Calculations on dialuminum triselenide in Cc with r2SCAN+rVV10 yield a theoretical least direct gap of 2.49 eV. When it is measured, the band gap is 3.1 eV (α, monoclinic).